Relaxed structures from a DFT study of an adatom of Pt on free-standing monolayer GaSe

They can include metastable forms and reference structures, such as a clean host or a free molecule. Learned potentials proposed many of the starting structures, and made any amorphous part.

A slab (Ga72PtSe72, charge +2), relaxed in r2SCAN+rVV10:
145
Lattice="22.5035 0 0 -11.2517 19.4886 0 0 0 21" pbc="T T F"
Se -0.008 2.177 7.74
Se 15.007 8.657 7.741
Se -5.606 11.894 7.74
Se 13.145 11.896 7.737
Se -7.472 15.141 7.723
Se -3.726 15.148 7.742
Se 7.486 15.152 7.74
Se 11.275 15.16 7.724
Se -9.368 18.382 7.726
Se -5.603 18.395 7.739
Se -1.867 18.404 7.743
Se 18.742 2.143 7.824
Se 3.746 2.176 7.772
Se 7.502 2.167 7.759
Se 11.246 2.168 7.756
Se 14.991 2.171 7.752
Se -1.878 5.405 7.778
Se 1.875 5.413 7.787
Se 5.626 5.418 7.765
Se 9.371 5.416 7.755
Se 13.121 5.416 7.755
Se 16.873 5.413 7.757
Se -3.743 8.65 7.761
Se 0.006 8.658 7.771
Se 3.753 8.66 7.761
Se 7.496 8.659 7.757
Se 11.248 8.659 7.756
Se -1.864 11.902 7.765
Se 1.883 11.905 7.773
Se 5.625 11.904 7.777
Se 9.361 11.903 7.759
Se 0.013 15.156 7.768
Se 3.76 15.161 7.783
Se 1.877 18.412 7.772
Se 5.644 18.424 7.828
Se 9.373 18.404 7.806
Ga 11.263 12.984 8.837
Ga -7.489 19.473 8.841
Ga 0.028 0.014 8.855
Ga 7.521 0 8.907
Ga 11.243 0.008 8.92
Ga 14.983 0.025 8.931
Ga 1.861 3.249 8.922
Ga 5.64 3.257 8.917
Ga 9.379 3.255 8.918
Ga 13.115 3.255 8.918
Ga 16.843 3.262 8.927
Ga 20.624 3.25 8.932
Ga -0.006 6.501 8.931
Ga 3.76 6.504 8.93
Ga 7.506 6.497 8.925
Ga 11.247 6.491 8.916
Ga 14.994 6.499 8.915
Ga 18.741 6.492 8.925
Ga -1.874 9.738 8.924
Ga 1.883 9.739 8.931
Ga 5.626 9.732 8.93
Ga 9.372 9.727 8.914
Ga 13.135 9.727 8.903
Ga 16.881 9.731 8.912
Ga -7.473 12.974 8.891
Ga -3.741 12.985 8.911
Ga 0.006 12.989 8.925
Ga 3.749 12.989 8.932
Ga 7.492 12.993 8.92
Ga -9.334 16.213 8.876
Ga -5.596 16.223 8.893
Ga -1.864 16.244 8.914
Ga 1.877 16.248 8.928
Ga 5.627 16.24 8.935
Ga 9.377 16.202 8.855
Ga 7.515 19.484 8.999
Ga 3.852 0.044 11.27
Ga 7.526 0.007 11.342
Ga 0.156 0.089 11.282
Ga 14.981 6.514 11.349
Ga 13.131 9.72 11.339
Ga 16.884 9.728 11.344
Ga 11.255 12.879 11.265
Ga -7.46 12.957 11.323
Ga -3.74 12.985 11.346
Ga 9.374 16.047 11.283
Ga -9.229 16.154 11.304
Ga -5.573 16.221 11.325
Ga -1.858 16.244 11.347
Ga 11.225 0.012 11.354
Ga 14.929 0.04 11.363
Ga 18.673 0.058 11.437
Ga 1.869 3.26 11.362
Ga 5.65 3.265 11.354
Ga 9.376 3.259 11.352
Ga 13.1 3.264 11.353
Ga 16.801 3.303 11.356
Ga 20.618 3.257 11.362
Ga -0.004 6.504 11.365
Ga 3.762 6.504 11.363
Ga 7.508 6.497 11.359
Ga 11.243 6.492 11.35
Ga 18.741 6.493 11.36
Ga -1.873 9.739 11.358
Ga 1.883 9.739 11.364
Ga 5.626 9.73 11.362
Ga 9.371 9.716 11.35
Ga 0.005 12.988 11.359
Ga 3.748 12.986 11.366
Ga 7.486 12.98 11.359
Ga 1.878 16.249 11.363
Ga 5.623 16.24 11.366
Se -0.011 2.146 12.545
Se 3.744 2.144 12.49
Se 7.5 2.162 12.511
Se 11.235 2.172 12.519
Se 14.963 2.19 12.537
Se 18.693 2.256 12.525
Se -1.877 5.411 12.521
Se 1.878 5.41 12.514
Se 5.627 5.412 12.525
Se 9.373 5.416 12.522
Se 13.114 5.425 12.516
Se 16.85 5.447 12.53
Se -3.748 8.654 12.515
Se 0.003 8.661 12.522
Se 3.754 8.659 12.535
Se 7.503 8.662 12.53
Se 11.252 8.665 12.508
Se 14.998 8.675 12.521
Se -5.611 11.889 12.508
Se -1.872 11.906 12.512
Se 1.878 11.906 12.522
Se 5.63 11.903 12.522
Se 9.39 11.92 12.496
Se 13.13 11.921 12.484
Se -7.414 15.108 12.514
Se -3.724 15.153 12.509
Se 0.009 15.158 12.512
Se 3.757 15.158 12.521
Se 7.513 15.16 12.548
Se -5.629 18.395 12.49
Se -1.886 18.402 12.527
Se 1.841 18.413 12.525
Se 5.539 18.412 12.526
Se 11.389 15.125 12.577
Pt 10.71 17.627 12.626
Se -9.286 18.305 12.573
Se 8.838 18.734 13.277

A slab (Ga72PtSe72, charge +2, net moment 2 μB), relaxed in r2SCAN+rVV10:
145
Lattice="22.5035 0 0 -11.2517 19.4886 0 0 0 21" pbc="T T F"
Se -0.005 2.178 7.742
Se 3.742 2.174 7.74
Se 7.49 2.163 7.743
Se 5.619 5.414 7.736
Se 16.885 5.409 7.743
Se 7.497 8.666 7.736
Se 11.248 8.672 7.744
Se 15.007 8.661 7.726
Se -5.621 11.9 7.743
Se 9.364 11.912 7.739
Se 13.14 11.901 7.725
Se -7.49 15.151 7.745
Se -3.74 15.158 7.743
Se 7.487 15.155 7.741
Se 11.275 15.16 7.745
Se -9.367 18.385 7.747
Se -5.612 18.398 7.726
Se -1.872 18.402 7.726
Se 1.884 18.402 7.743
Se 18.756 2.129 7.841
Se 11.247 2.159 7.777
Se 15.007 2.162 7.769
Se -1.878 5.394 7.768
Se 1.877 5.407 7.759
Se 9.365 5.42 7.764
Se 13.13 5.42 7.777
Se -3.751 8.644 7.756
Se 0.005 8.648 7.79
Se 3.759 8.656 7.755
Se -1.871 11.907 7.793
Se 1.889 11.912 7.791
Se 5.632 11.911 7.759
Se 0.015 15.166 7.758
Se 3.766 15.17 7.769
Se 5.659 18.421 7.841
Se 9.383 18.402 7.851
Ga 0.043 0.027 8.886
Ga 3.768 0 8.855
Ga 14.984 0.001 8.931
Ga -1.867 3.244 8.947
Ga 1.871 3.247 8.918
Ga 9.358 3.247 8.897
Ga 13.128 3.247 8.903
Ga 5.621 3.256 8.902
Ga 16.867 3.263 8.93
Ga 0 6.469 8.924
Ga 3.754 6.49 8.915
Ga 7.48 6.508 8.905
Ga 11.242 6.512 8.897
Ga 15.022 6.51 8.903
Ga 18.752 6.481 8.924
Ga -1.885 9.726 8.912
Ga 1.894 9.733 8.914
Ga 5.632 9.743 8.914
Ga 9.366 9.745 8.901
Ga 13.136 9.739 8.894
Ga 16.875 9.735 8.904
Ga -7.494 12.981 8.899
Ga -3.765 13 8.905
Ga 0.01 13.009 8.912
Ga 3.774 13.006 8.923
Ga 7.5 12.996 8.917
Ga 11.26 12.978 8.854
Ga -9.35 16.225 8.916
Ga -5.613 16.24 8.9
Ga -1.869 16.248 8.905
Ga 1.888 16.249 8.924
Ga 5.634 16.235 8.947
Ga 9.375 16.189 8.884
Ga -3.741 19.483 8.894
Ga -0.002 19.464 8.904
Ga 7.522 19.476 9.042
Ga 3.833 0.042 11.282
Ga 7.513 -0.002 11.328
Ga 0.176 0.113 11.312
Ga 5.626 3.261 11.336
Ga 9.354 3.25 11.335
Ga 13.115 3.254 11.345
Ga 3.757 6.491 11.347
Ga 7.48 6.508 11.338
Ga 11.238 6.513 11.335
Ga 15.01 6.526 11.338
Ga 5.632 9.74 11.346
Ga 9.365 9.737 11.335
Ga 13.134 9.735 11.328
Ga 16.877 9.732 11.337
Ga 11.255 12.899 11.281
Ga -7.482 12.966 11.331
Ga -3.764 13 11.342
Ga 9.365 16.029 11.31
Ga -9.268 16.178 11.348
Ga -5.593 16.237 11.332
Ga -1.866 16.247 11.337
Ga -0.021 19.466 11.338
Ga 14.934 0.011 11.358
Ga -1.878 3.253 11.378
Ga 1.876 3.26 11.356
Ga 16.832 3.303 11.357
Ga 0 6.474 11.357
Ga 18.749 6.486 11.356
Ga -1.885 9.728 11.351
Ga 1.893 9.733 11.353
Ga 0.009 13.009 11.352
Ga 3.77 13.003 11.357
Ga 7.491 12.983 11.356
Ga 1.883 16.25 11.357
Ga 5.622 16.241 11.378
Ga 18.684 0.04 11.484
Se 3.752 2.158 12.502
Se 7.49 2.161 12.49
Se 11.233 2.162 12.464
Se 14.976 2.18 12.508
Se 18.699 2.256 12.542
Se -1.875 5.415 12.532
Se 1.884 5.413 12.52
Se 5.625 5.412 12.515
Se 9.365 5.419 12.473
Se 13.12 5.431 12.464
Se 16.857 5.448 12.531
Se -3.755 8.654 12.507
Se 0.004 8.655 12.483
Se 3.761 8.655 12.511
Se 7.502 8.663 12.515
Se 11.25 8.672 12.489
Se 14.997 8.675 12.513
Se -5.619 11.891 12.501
Se -1.876 11.909 12.465
Se 1.883 11.909 12.481
Se 5.63 11.901 12.52
Se 9.383 11.912 12.502
Se 13.129 11.903 12.495
Se -7.424 15.114 12.521
Se -3.731 15.16 12.501
Se 0.004 15.166 12.506
Se 3.75 15.157 12.531
Pt 10.762 17.603 12.544
Se -5.619 18.407 12.495
Se -1.889 18.404 12.513
Se 1.835 18.406 12.533
Se 5.523 18.407 12.543
Se 0.007 2.172 12.567
Se 7.499 15.147 12.567
Se 11.379 15.065 12.606
Se -9.234 18.343 12.606
Se 8.887 18.694 13.275

A slab (Ga72PtSe72), relaxed in r2SCAN+rVV10:
145
Lattice="22.5035 0 0 -11.2517 19.4886 0 0 0 21" pbc="T T F"
Se 0.018 2.176 7.41
Se 3.752 2.166 7.443
Se 7.501 2.166 7.442
Se 11.25 2.166 7.442
Se 14.999 2.166 7.442
Se 18.734 2.176 7.41
Se -1.876 5.44 7.402
Se 1.877 5.415 7.443
Se 5.625 5.413 7.445
Se 9.376 5.414 7.443
Se 13.127 5.413 7.446
Se 16.875 5.415 7.443
Se -3.754 8.666 7.44
Se 0.002 8.666 7.439
Se 3.751 8.661 7.442
Se 7.501 8.661 7.443
Se 11.251 8.661 7.443
Se 15 8.661 7.443
Se -5.627 11.909 7.44
Se -1.876 11.911 7.438
Se 1.875 11.909 7.44
Se 5.626 11.908 7.442
Se 9.376 11.91 7.445
Se 13.126 11.908 7.442
Se -7.499 15.153 7.44
Se -3.75 15.157 7.438
Se -0.002 15.157 7.438
Se 3.747 15.153 7.44
Se 7.5 15.155 7.443
Se 11.252 15.155 7.443
Se -9.354 18.392 7.401
Se -5.621 18.405 7.439
Se -1.876 18.406 7.44
Se 1.869 18.405 7.44
Se 5.602 18.392 7.401
Se 9.376 18.384 7.411
Ga -1.876 3.263 8.532
Ga -11.238 19.481 8.532
Ga 7.486 19.481 8.532
Ga 7.503 0.001 8.601
Ga 11.249 0.001 8.601
Ga 5.627 3.247 8.605
Ga 9.376 3.249 8.603
Ga 13.125 3.247 8.605
Ga 1.88 3.251 8.615
Ga 16.871 3.251 8.615
Ga -3.749 6.497 8.592
Ga -0.003 6.498 8.592
Ga 3.75 6.497 8.605
Ga 7.501 6.496 8.604
Ga 11.251 6.496 8.604
Ga 15.001 6.497 8.605
Ga -1.876 9.747 8.597
Ga 1.877 9.745 8.601
Ga 5.626 9.743 8.603
Ga 9.376 9.744 8.604
Ga 13.126 9.744 8.603
Ga 16.875 9.745 8.602
Ga -3.751 12.992 8.599
Ga -0.001 12.992 8.599
Ga 3.75 12.989 8.601
Ga 7.499 12.991 8.605
Ga 11.252 12.991 8.605
Ga 15.002 12.989 8.602
Ga -9.374 16.241 8.592
Ga -5.624 16.239 8.597
Ga -1.876 16.24 8.599
Ga 1.872 16.239 8.597
Ga 5.622 16.241 8.592
Ga 9.376 16.234 8.615
Ga -7.501 19.486 8.592
Ga 3.749 19.486 8.592
Ga 3.75 -0.001 11.026
Ga 7.502 0.001 11.033
Ga 11.249 0.001 11.033
Ga 15.002 0 11.026
Ga 5.629 3.247 11.036
Ga 9.376 3.248 11.034
Ga 13.122 3.247 11.036
Ga -1.876 3.28 10.962
Ga -3.751 6.496 11.026
Ga -0.001 6.496 11.026
Ga 3.752 6.5 11.036
Ga 7.501 6.496 11.035
Ga 11.251 6.496 11.035
Ga 15 6.5 11.036
Ga -1.876 9.746 11.028
Ga 1.877 9.745 11.033
Ga 5.625 9.744 11.034
Ga 9.376 9.743 11.035
Ga 13.126 9.744 11.034
Ga 16.875 9.745 11.033
Ga -3.751 12.992 11.03
Ga -0.001 12.992 11.03
Ga 3.75 12.99 11.033
Ga 7.498 12.988 11.036
Ga 11.254 12.988 11.036
Ga 15.001 12.99 11.033
Ga -9.377 16.24 11.026
Ga -5.625 16.239 11.028
Ga -1.876 16.24 11.03
Ga 1.873 16.239 11.028
Ga 5.625 16.24 11.026
Ga -11.223 19.472 10.962
Ga 7.471 19.472 10.961
Ga 1.887 3.256 11.063
Ga 16.864 3.256 11.063
Ga 9.376 16.222 11.063
Se -0.074 2.123 12.177
Se 18.825 2.123 12.175
Se 3.763 2.159 12.2
Se 7.504 2.164 12.196
Se 11.247 2.164 12.196
Se 14.988 2.159 12.201
Se -1.876 5.407 12.183
Se 1.876 5.428 12.201
Se 5.626 5.413 12.195
Se 9.376 5.413 12.195
Se 13.126 5.413 12.195
Se 16.876 5.429 12.201
Se -3.75 8.66 12.187
Se -0.002 8.661 12.187
Se 3.751 8.665 12.196
Se 7.5 8.661 12.195
Se 11.251 8.661 12.195
Se 15 8.665 12.196
Se -5.625 11.91 12.193
Se -1.876 11.91 12.19
Se 1.873 11.91 12.192
Se 5.622 11.906 12.196
Se 9.376 11.909 12.195
Se 13.129 11.906 12.196
Se 7.488 15.148 12.201
Se 11.264 15.148 12.201
Se -7.502 15.159 12.187
Se -3.751 15.157 12.19
Se -0.001 15.157 12.19
Se 3.75 15.159 12.187
Se -9.382 18.409 12.183
Se -5.628 18.405 12.187
Se -1.876 18.404 12.192
Se 1.876 18.405 12.187
Se 5.63 18.409 12.183
Se 9.376 18.488 12.174
Pt 20.625 1.076 13.599

A slab (Ga72PtSe72), relaxed in r2SCAN+rVV10:
145
Lattice="22.5035 0 0 -11.2517 19.4886 0 0 0 21" pbc="T T F"
Se 0.002 2.18 7.132
Se 18.752 2.181 7.129
Se 7.489 15.149 7.131
Se 11.264 15.148 7.133
Se -9.363 18.399 7.131
Se 5.611 18.4 7.129
Se 3.749 2.164 7.161
Se 7.501 2.165 7.152
Se 11.252 2.165 7.152
Se 15.004 2.165 7.159
Se -1.875 5.412 7.164
Se 1.877 5.417 7.154
Se 5.626 5.413 7.152
Se 9.377 5.413 7.152
Se 13.128 5.413 7.152
Se 16.877 5.417 7.153
Se -3.749 8.662 7.156
Se 0 8.662 7.156
Se 3.75 8.662 7.154
Se 7.501 8.661 7.152
Se 11.252 8.661 7.151
Se 15.004 8.662 7.154
Se -5.625 11.91 7.156
Se -1.875 11.909 7.157
Se 1.875 11.91 7.156
Se 5.624 11.907 7.154
Se 9.376 11.911 7.16
Se 13.13 11.906 7.154
Se -7.503 15.158 7.165
Se -3.75 15.157 7.156
Se 0 15.157 7.156
Se 3.752 15.158 7.164
Se -5.622 18.405 7.153
Se -1.875 18.404 7.154
Se 1.871 18.405 7.153
Se 9.377 18.405 7.201
Ga 0.035 0.02 8.291
Ga 7.503 0.001 8.314
Ga 11.25 0.001 8.313
Ga 18.716 0.022 8.286
Ga 5.628 3.249 8.314
Ga 9.377 3.248 8.312
Ga 13.126 3.249 8.313
Ga 20.628 3.239 8.313
Ga 1.872 3.253 8.315
Ga 16.881 3.253 8.314
Ga -3.753 6.497 8.317
Ga 0.003 6.497 8.317
Ga 3.753 6.497 8.313
Ga 7.501 6.496 8.312
Ga 11.252 6.496 8.311
Ga 15.001 6.497 8.314
Ga -5.625 9.744 8.315
Ga -1.875 9.744 8.317
Ga 1.876 9.744 8.316
Ga 5.626 9.742 8.314
Ga 9.377 9.742 8.313
Ga 13.127 9.742 8.313
Ga -7.501 12.989 8.317
Ga -3.75 12.992 8.316
Ga 0 12.992 8.317
Ga 3.751 12.989 8.317
Ga 7.496 12.992 8.315
Ga 11.257 12.992 8.315
Ga -5.623 16.242 8.316
Ga -1.875 16.24 8.316
Ga 1.873 16.242 8.316
Ga 5.633 16.245 8.312
Ga 9.375 16.2 8.291
Ga 13.12 16.245 8.314
Ga -7.499 19.483 8.315
Ga 3.748 19.484 8.313
Ga 7.504 0.001 10.745
Ga 11.25 0 10.745
Ga 0.104 0.06 10.719
Ga 18.652 0.058 10.714
Ga 5.627 3.248 10.745
Ga 9.377 3.248 10.744
Ga 13.127 3.248 10.744
Ga 20.629 3.234 10.75
Ga 1.869 3.255 10.749
Ga 16.885 3.254 10.748
Ga -3.753 6.496 10.748
Ga 0.002 6.497 10.747
Ga 3.754 6.498 10.745
Ga 7.502 6.496 10.743
Ga 11.252 6.496 10.743
Ga 15.001 6.498 10.745
Ga -5.625 9.744 10.747
Ga -1.875 9.744 10.748
Ga 1.875 9.744 10.748
Ga 5.626 9.741 10.745
Ga 9.377 9.743 10.744
Ga 13.128 9.741 10.744
Ga -7.501 12.989 10.747
Ga -3.75 12.992 10.748
Ga 0 12.992 10.748
Ga 3.752 12.99 10.748
Ga 7.492 12.994 10.749
Ga 11.262 12.993 10.749
Ga 9.377 16.12 10.719
Ga -5.624 16.242 10.747
Ga -1.875 16.24 10.748
Ga 1.874 16.242 10.747
Ga 5.637 16.248 10.749
Ga -7.497 19.479 10.749
Ga 3.748 19.479 10.748
Ga 13.116 16.246 10.751
Se 9.377 18.406 11.663
Se 0.005 2.173 11.931
Se 3.75 2.165 11.898
Se 7.503 2.166 11.904
Se 11.252 2.166 11.904
Se 15.004 2.164 11.897
Se 18.749 2.171 11.928
Se -1.875 5.408 11.899
Se 1.88 5.419 11.907
Se 5.627 5.413 11.905
Se 9.377 5.413 11.902
Se 13.126 5.413 11.904
Se 16.874 5.418 11.907
Se -3.749 8.661 11.908
Se 0 8.662 11.908
Se 3.751 8.661 11.906
Se 7.502 8.66 11.904
Se 11.252 8.661 11.904
Se 15.003 8.661 11.906
Se -5.625 11.909 11.908
Se -1.875 11.91 11.907
Se 1.875 11.91 11.908
Se 5.624 11.903 11.908
Se 9.377 11.91 11.898
Se 13.131 11.903 11.908
Se 7.497 15.15 11.93
Se 11.257 15.149 11.932
Se -7.505 15.16 11.9
Se -3.751 15.157 11.908
Se 0.001 15.157 11.908
Se 3.756 15.16 11.9
Se -9.366 18.405 11.931
Se -5.619 18.406 11.908
Se -1.875 18.406 11.906
Se 1.87 18.406 11.907
Se 5.618 18.407 11.929
Pt 9.367 18.413 13.871

A slab (Ga72PtSe72), relaxed in r2SCAN+rVV10:
145
Lattice="22.5035 0 0 -11.2517 19.4886 0 0 0 21" pbc="T T F"
Se 7.501 2.161 7.946
Se 5.623 5.406 7.947
Se 9.376 5.409 7.943
Se 3.744 8.658 7.949
Se 7.498 8.659 7.946
Se 11.251 8.657 7.942
Se -5.616 11.895 7.95
Se 5.621 11.91 7.948
Se 9.377 11.909 7.945
Se 13.127 11.905 7.944
Se -9.307 18.362 7.864
Se 3.737 2.162 7.996
Se 11.255 2.16 7.955
Se 15.011 2.163 7.994
Se 1.864 5.396 8.02
Se 13.128 5.408 7.955
Se 16.88 5.4 7.994
Se -3.744 8.644 7.972
Se -0.002 8.638 7.988
Se 15.005 8.654 7.954
Se -1.868 11.894 7.966
Se 1.879 11.903 7.97
Se -7.486 15.136 7.954
Se -3.736 15.145 7.952
Se 0.013 15.152 7.966
Se 3.766 15.165 7.987
Se 7.507 15.169 8.018
Se 11.244 15.165 7.995
Se -5.604 18.397 7.956
Se -1.862 18.398 7.951
Se 1.889 18.403 7.973
Se -0.025 2.164 8.061
Se 18.77 2.152 8.105
Se -1.877 5.374 8.055
Se 5.655 18.421 8.053
Se 9.36 18.422 8.059
Ga -11.155 19.427 9.041
Ga 7.522 -0.001 9.11
Ga 5.637 3.249 9.121
Ga 9.377 3.247 9.107
Ga 13.121 3.249 9.126
Ga 3.764 6.501 9.122
Ga 7.501 6.491 9.104
Ga 11.249 6.493 9.106
Ga 14.994 6.494 9.126
Ga -1.875 9.733 9.137
Ga 1.877 9.735 9.129
Ga 5.622 9.742 9.106
Ga 9.377 9.741 9.103
Ga 13.125 9.738 9.105
Ga 16.88 9.733 9.118
Ga -3.745 12.98 9.116
Ga 0.003 12.985 9.126
Ga 3.755 12.989 9.129
Ga 7.5 12.971 9.12
Ga 11.252 12.976 9.119
Ga 15.009 12.968 9.109
Ga -9.352 16.235 9.106
Ga -5.609 16.226 9.109
Ga -1.865 16.235 9.116
Ga 1.881 16.239 9.137
Ga -7.488 19.464 9.107
Ga 0.006 19.485 9.119
Ga 14.994 0.004 9.165
Ga 1.872 3.235 9.183
Ga 16.864 3.251 9.18
Ga -0.006 6.489 9.185
Ga 18.741 6.495 9.165
Ga 5.624 16.242 9.183
Ga 9.382 16.243 9.181
Ga 18.747 0.002 9.294
Ga 20.62 3.244 9.295
Ga 7.525 0.002 11.54
Ga 9.373 3.249 11.539
Ga 3.781 6.525 11.548
Ga 7.504 6.492 11.536
Ga 11.243 6.497 11.537
Ga 5.622 9.742 11.538
Ga 9.377 9.738 11.535
Ga 13.121 9.74 11.537
Ga 16.871 9.749 11.549
Ga 7.488 12.945 11.547
Ga -3.747 12.984 11.548
Ga 11.256 12.97 11.549
Ga 15.009 12.965 11.538
Ga -9.339 16.2 11.547
Ga -5.606 16.224 11.539
Ga -1.87 16.235 11.548
Ga -10.958 19.315 11.459
Ga -7.451 19.47 11.547
Ga 14.959 0.002 11.593
Ga 5.644 3.249 11.55
Ga 1.886 3.267 11.612
Ga 13.099 3.255 11.558
Ga 16.808 3.284 11.607
Ga -0.01 6.496 11.615
Ga 14.978 6.511 11.557
Ga 18.725 6.527 11.593
Ga -1.879 9.743 11.57
Ga 1.877 9.741 11.562
Ga 0 12.988 11.556
Ga 3.751 12.987 11.561
Ga 1.871 16.237 11.569
Ga 5.617 16.243 11.613
Ga 9.361 16.217 11.61
Ga -0.011 19.486 11.55
Ga 18.732 0.015 11.736
Ga 20.599 3.253 11.736
Pt 21.067 0.825 12.638
Se 3.789 2.146 12.71
Se 7.512 2.161 12.708
Se 11.23 2.163 12.71
Se 14.942 2.175 12.749
Se 5.639 5.414 12.709
Se 9.374 5.413 12.699
Se 13.104 5.422 12.712
Se 1.931 5.463 12.724
Se 16.835 5.454 12.749
Se -3.77 8.696 12.735
Se 0.002 8.678 12.739
Se 3.764 8.675 12.719
Se 7.502 8.658 12.692
Se 11.247 8.658 12.697
Se 14.989 8.675 12.709
Se -5.625 11.908 12.71
Se -1.876 11.912 12.718
Se 1.873 11.907 12.716
Se 5.617 11.885 12.718
Se 9.379 11.892 12.708
Se 13.132 11.896 12.706
Se -7.474 15.125 12.7
Se -3.741 15.148 12.707
Se 3.734 15.142 12.738
Se 7.482 15.078 12.721
Se 11.283 15.128 12.707
Se -0.006 15.15 12.717
Se -5.588 18.391 12.7
Se -1.877 18.398 12.711
Se 1.833 18.398 12.735
Se -1.925 5.487 12.783
Se -9.252 18.329 12.8
Se 5.534 18.406 12.782
Se 18.599 2.25 12.928
Se 0.115 2.604 13.136
Se 9.052 18.079 13.136

A slab (Ga72PtSe72, net moment 2 μB), relaxed in r2SCAN+rVV10:
145
Lattice="22.5035 0 0 -11.2517 19.4886 0 0 0 21" pbc="T T F"
Se -9.355 18.394 7.227
Se -0.008 2.183 7.272
Se 3.75 2.165 7.27
Se 7.496 2.169 7.276
Se 11.244 2.168 7.278
Se 14.991 2.166 7.273
Se 18.74 2.173 7.281
Se -1.881 5.418 7.287
Se 1.867 5.42 7.287
Se 5.617 5.418 7.283
Se 9.369 5.418 7.279
Se 13.12 5.418 7.278
Se 16.871 5.423 7.274
Se -3.754 8.663 7.285
Se -0.004 8.663 7.289
Se 3.744 8.664 7.288
Se 7.493 8.666 7.283
Se 11.244 8.666 7.278
Se 14.996 8.667 7.278
Se -5.627 11.909 7.277
Se -1.877 11.91 7.283
Se 1.872 11.912 7.287
Se 5.62 11.914 7.288
Se 9.368 11.915 7.283
Se 13.121 11.912 7.276
Se -7.497 15.153 7.27
Se -3.748 15.156 7.275
Se -0.001 15.159 7.283
Se 3.747 15.161 7.288
Se 7.49 15.161 7.285
Se 11.252 15.158 7.268
Se -5.62 18.405 7.269
Se -1.876 18.407 7.278
Se 1.872 18.408 7.284
Se 5.619 18.408 7.286
Se 9.357 18.403 7.273
Ga 7.501 0.003 8.434
Ga 11.248 0.004 8.44
Ga 14.996 0.007 8.444
Ga 18.741 0.011 8.445
Ga 1.876 3.248 8.436
Ga 5.621 3.25 8.437
Ga 9.37 3.252 8.438
Ga 13.119 3.251 8.437
Ga 16.857 3.259 8.438
Ga 20.613 3.251 8.445
Ga -0.007 6.499 8.45
Ga 3.744 6.499 8.448
Ga 7.495 6.5 8.441
Ga 11.245 6.5 8.438
Ga 14.996 6.501 8.437
Ga 18.744 6.498 8.445
Ga -1.88 9.746 8.446
Ga 1.87 9.747 8.449
Ga 5.62 9.748 8.447
Ga 9.37 9.748 8.441
Ga 13.12 9.748 8.438
Ga 16.872 9.746 8.44
Ga -3.753 12.993 8.439
Ga -0.004 12.995 8.445
Ga 3.745 12.996 8.448
Ga 7.495 12.997 8.447
Ga 11.248 12.996 8.437
Ga 15 12.991 8.434
Ga -9.374 16.241 8.419
Ga -5.624 16.239 8.43
Ga -1.877 16.242 8.439
Ga 1.871 16.244 8.446
Ga 5.62 16.245 8.449
Ga 9.376 16.238 8.435
Ga -11.234 19.478 8.364
Ga -7.5 19.485 8.419
Ga -11.209 19.463 10.788
Ga 7.5 0.003 10.866
Ga 11.247 0.005 10.872
Ga 14.996 0.008 10.877
Ga 18.728 0.037 10.88
Ga 1.899 3.26 10.88
Ga 5.623 3.25 10.869
Ga 9.37 3.252 10.869
Ga 13.118 3.251 10.869
Ga 16.864 3.256 10.87
Ga 20.582 3.251 10.88
Ga -0.008 6.494 10.881
Ga 3.746 6.499 10.879
Ga 7.496 6.5 10.873
Ga 11.245 6.5 10.869
Ga 14.995 6.503 10.869
Ga 18.742 6.497 10.878
Ga -1.881 9.745 10.877
Ga 1.87 9.747 10.88
Ga 5.62 9.748 10.878
Ga 9.371 9.747 10.873
Ga 13.121 9.748 10.869
Ga 16.871 9.747 10.872
Ga -3.754 12.994 10.871
Ga -0.005 12.995 10.877
Ga 3.746 12.996 10.88
Ga 7.497 12.995 10.879
Ga 11.248 12.994 10.868
Ga 14.998 12.992 10.865
Ga -9.372 16.245 10.853
Ga -5.626 16.24 10.862
Ga -1.878 16.243 10.871
Ga 1.872 16.244 10.877
Ga 5.624 16.248 10.88
Ga 9.378 16.216 10.879
Ga -7.503 19.482 10.853
Se -0.066 2.102 12.034
Se 3.755 2.155 12.031
Se 7.497 2.166 12.029
Se 11.243 2.17 12.03
Se 14.988 2.174 12.033
Se -1.884 5.413 12.042
Se 1.871 5.415 12.046
Se 5.622 5.413 12.033
Se 9.371 5.417 12.03
Se 13.119 5.418 12.027
Se 16.862 5.422 12.033
Se -3.758 8.664 12.034
Se -0.006 8.661 12.038
Se 3.746 8.665 12.04
Se 7.497 8.664 12.034
Se 11.246 8.665 12.03
Se 14.993 8.667 12.03
Se -5.631 11.913 12.03
Se -1.881 11.912 12.035
Se 1.87 11.913 12.038
Se 5.621 11.912 12.04
Se 9.375 11.914 12.033
Se 13.124 11.913 12.028
Se -7.504 15.16 12.018
Se -3.755 15.16 12.028
Se -0.005 15.161 12.035
Se 3.748 15.163 12.038
Se 7.498 15.161 12.044
Se 11.262 15.16 12.029
Se -9.379 18.407 12.019
Se -5.629 18.407 12.019
Se -1.88 18.409 12.03
Se 1.869 18.411 12.034
Se 5.622 18.413 12.041
Se 9.399 18.493 12.035
Se 18.722 2.183 12.06
Pt 21.35 0.664 13.773
